Within PBEsol on HSE06 geometries, the model's 7 C atoms bonded to three Si and one H in the 4H-SiC in a stack of SiO2 on the polar faces of 4H-SiC (model 4) (remark: atoms' shifts narrowly missed their lab check; one small model of the interface) is found to have a mean initial-state C 1s binding-energy shift (relative to the mean line inside the 4H-SiC) of -0.09 eV, a lowest initial-state C 1s binding-energy shift (relative to the mean line inside the 4H-SiC) of -0.26 eV and a highest initial-state C 1s binding-energy shift (relative to the mean line inside the 4H-SiC) of 0.19 eV.